First-principles data

DD-RSH-CAM gives beryllium incorporated on the aluminum sublattice in monoclinic ordered In0.125Al0.875N (Cm) (chemically ordered alloy, 4b site, 4 N neighbors, mean bond length 1.89 Å) (remark: this method missed its lab check) a transition level above valence band (+1/0) of 0.62 eV and a transition level below conduction band (+1/0) of 4.60 eV. r2SCAN meta-GGA gives Ti on Ga's site next to a vacancy of Ga in β-Ga2O3 (C2/m) (in its lowest form at each charge) (remark: its two charges lie on unlike sites or axes; not checked against measurements) a transition level above valence band (0/-2) of 0.87 eV, a pressure coefficient of the transition level's height above the valence band (0/-2) of 20 meV/GPa and a pressure coefficient of the transition level's depth below the conduction band (0/-2) of 25 meV/GPa. G0W0 from r2SCAN + r2SCAN+rVV10 relaxation energies gives phosphorus incorporated on the zinc sublattice in tetragonal ordered Mg0.5Zn0.5Se (P-4m2) (ordered phase of the alloy) (remark: the host's gap may be too narrow; not converged with the cell's size; not checked against measurements) a transition level above valence band (+1/0) of 2.08 eV and a transition level above valence band (0/-1) of 2.65 eV. HSE06 hybrid DFT predicts that an interstitial tungsten atom in α-aluminium oxide (R-3c) (spin-polarized, total moment 2 μB at charge state +2 and 1 μB at charge state +1) has a transition level above valence band (+2/+1) of 5.45 eV and a transition level below conduction band (+2/+1) of 2.66 eV. DD-r2SCAN predicts that B on C's site next to a vacancy of Si in 4H-SiC (P63mc) (on the hexagonal site of C and the quasi-cubic site of Si, net spin 1 μB at charge -2 and 0 μB at charge -3) (remark: the same atoms are lower as another defect) has a transition level above valence band (-2/-3) of 2.82 eV and a transition level below conduction band (-2/-3) of 0.68 eV. r2SCAN with HSE06 band edges gives an interstitial silver atom in rhombohedral yttrium oxyfluoride (remark: a lower state may be missing; less sure for a partly filled d or f shell; the host's gap may be too narrow) a transition level above valence band (+1/-1) of 5.40 eV and a transition level below conduction band (+1/-1) of 1.24 eV. rev-vdW-DF2 gives a vacancy on an inner site of S in free-standing monolayer TiS3 (remark: a shallow level, mostly set by the cell's size; depends on the cell's size; the same atoms are lower as another defect; such values missed their lab check) a transition level above valence band (+1/0) of 0.02 eV and a transition level below conduction band (+1/0) of 0.28 eV. DD-RSH-CAM gives Ir on Zn's site in MgZn7Se8 (F-43m) (an ordered alloy, on the 4b site with 4 Se neighbours at a mean 2.47 Å) (remark: spin-orbit coupling matters here, and is left out; less sure for a partly filled d or f shell) a transition level above valence band (+2/+1) of 0.35 eV, a transition level below conduction band (+2/+1) of 2.85 eV, a transition level above valence band (+1/0) of 0.81 eV, a transition level below conduction band (+1/0) of 2.39 eV, a transition level above valence band (0/-1) of 2.72 eV and a transition level below conduction band (0/-1) of 0.48 eV. DD-RSH-CAM predicts that rhodium incorporated on the aluminum sublattice in cubic ordered In0.25Al0.75As (P-43m) (ordered phase of the alloy) (remark: less sure for a partly filled d or f shell) has a transition level above valence band (+1/0) of 0.54 eV, a transition level below conduction band (+1/0) of 1.72 eV, a transition level above valence band (0/-1) of 0.91 eV, a transition level below conduction band (0/-1) of 1.35 eV, a transition level above valence band (-1/-2) of 1.88 eV and a transition level below conduction band (-1/-2) of 0.38 eV. HISS predicts that Sn on Hf's site next to Ta on Hf's site in monoclinic HfO2 (P21/c) (net spin 0 μB at charge -1 and 1 μB at charge -2, in a metastable form at charge -1) (remark: this method missed its lab check) has a transition level above valence band (-1/-2) of 5.47 eV and a transition level below conduction band (-1/-2) of 1.11 eV. HSE06 hybrid DFT gives free-standing 1T-PtSe2 monolayer with an Fe interstitial inside the layer (remark: such values missed their lab check) a transition level above valence band (+1/0) of 0.42 eV, a transition level below conduction band (+1/0) of 1.56 eV, a transition level relative to the vacuum level (+1/0) of -5.71 eV, a transition level above valence band (0/-1) of 1.35 eV, a transition level below conduction band (0/-1) of 0.62 eV and a transition level relative to the vacuum level (0/-1) of -4.78 eV. DD-RSH-CAM predicts that Mg on Sn's site in Zn2SnO4 (P4122) (remark: the carriers may be the host's own; a charge may not be stable; the host's gap may be too wide) has a transition level above valence band (+2/+1) of 1.37 eV, a transition level below conduction band (+2/+1) of 3.41 eV, a transition level above valence band (+1/0) of 2.27 eV and a transition level below conduction band (+1/0) of 2.51 eV. HSE06 hybrid DFT predicts that Pd on Ta's site in B-Ta2O5 (C2/c) (remark: less sure for a partly filled d or f shell; the host's gap is unsure) has a transition level above valence band (0/-1) of 1.26 eV, a transition level below conduction band (0/-1) of 3.49 eV, a transition level above valence band (-1/-2) of 2.52 eV, a transition level below conduction band (-1/-2) of 2.23 eV, a transition level above valence band (-2/-3) of 2.86 eV and a transition level below conduction band (-2/-3) of 1.89 eV. r2SCAN+rVV10 with HSE06 band edges gives boron incorporated on the molybdenum sublattice in α-molybdenum ditelluride (remark: this method missed its lab check) a transition level above valence band (0/-1) of 0.61 eV and a transition level below conduction band (0/-1) of 0.58 eV. HSE06 + a hydrogenic model with r2SCAN's band mass gives selenium incorporated on the phosphorus sublattice in cubic ordered In0.25Al0.75P (P-43m) (ordered phase of the alloy) (remark: the host's gap may be too narrow; this method missed its lab check) a transition level above valence band (+1/0) of 2.32 eV and a transition level below conduction band (+1/0) of 0.08 eV. DD-RSH-CAM + a hydrogenic model with r2SCAN's band mass gives interstitial Al in galena (PbS) (Fm-3m) (remark: a lower state may be missing; spin-orbit coupling matters here, and is left out; this method missed its lab check) a transition level above valence band (+3/+2) of 0.59 eV, a transition level below conduction band (+3/+2) of 0.00 eV, a transition level above valence band (+2/+1) of 0.59 eV, a transition level below conduction band (+2/+1) of 0.00 eV, a transition level above valence band (+1/0) of 0.59 eV and a transition level below conduction band (+1/0) of 0.00 eV. HSE06 hybrid DFT gives an interstitial cobalt atom in rhombohedral PZT 50/50 (R3m) (remark: a lower state may be missing; less sure for a partly filled d or f shell; a charge may not be stable; the host's gap is unsure; this method missed its lab check) a transition level above valence band (+1/0) of 3.27 eV and a transition level below conduction band (+1/0) of 0.64 eV. G0W0 from r2SCAN + r2SCAN+rVV10 relaxation energies predicts that interstitial F in Al2SbAs (P-4m2) (an ordered alloy) (remark: not converged with the cell's size; a lower state may be missing; spin-orbit coupling matters here, and is left out; not checked against measurements) has a transition level above valence band (0/-1) of 0.33 eV. r2SCAN+rVV10 with HSE06 band edges + a hydrogenic model with r2SCAN's band mass gives gadolinium incorporated on the germanium sublattice in triclinic ordered GeSe0.25S0.75 (P-1) (ordered alloy, Wyckoff position 2i, coordinated by 3 S at an average distance of 2.44 Å) (remark: this method missed its lab check; 4f levels left out) a transition level above valence band (+1/0) of 1.59 eV and a transition level below conduction band (+1/0) of 0.03 eV. DD-r2SCAN predicts that the vacancy neighboring an interstitial hydrogen atom in cubic carbon (Fd-3m) (spin-polarized, total moment 0 μB at charge state +1 and 1 μB at charge state 0) (remark: may be a broken-symmetry spin state) has a transition level above valence band (+1/0) of 0.47 eV and a transition level below conduction band (+1/0) of 5.12 eV. DD-RSH-CAM gives gold incorporated on the tantalum sublattice in ferroelectric lithium tantalate (R3c) (remark: spin-orbit coupling matters here, and is left out; less sure for a partly filled d or f shell; a charge may not be stable; the carriers may be the host's own) a transition level above valence band (+4/+3) of 1.50 eV, a transition level below conduction band (+4/+3) of 5.04 eV, a transition level above valence band (+3/+2) of 1.70 eV, a transition level below conduction band (+3/+2) of 4.84 eV, a transition level above valence band (+2/+1) of 1.89 eV and a transition level below conduction band (+2/+1) of 4.65 eV. DD-RSH-CAM gives germanium incorporated on the tellurium sublattice in cubic ordered Mg0.75Cd0.25Te (P-43m) (ordered phase of the alloy) (remark: spin-orbit coupling matters here, and is left out; a charge may not be stable) a transition level above valence band (+2/+1) of 1.10 eV, a transition level below conduction band (+2/+1) of 2.25 eV, a transition level above valence band (+1/0) of 1.12 eV and a transition level below conduction band (+1/0) of 2.23 eV. rev-vdW-DF2 predicts that Te_ad on free-standing ML 2H-WSe2 (remark: such values missed their lab check) has a transition level above valence band (0/-1) of 1.69 eV, a transition level below conduction band (0/-1) of -0.09 eV and a transition level relative to the vacuum level (0/-1) of -3.63 eV. HISS gives F on O's site in wurtzite BeO (P63mc) (net spin 1 μB at charge -2 and 0 μB at charge -3, in a metastable form at charge -2) (remark: it has rearranged away from the named sites; one charge is never the lowest (negative U); this method missed its lab check) a transition level above valence band (-2/-3) of 8.99 eV and a transition level below conduction band (-2/-3) of 1.85 eV.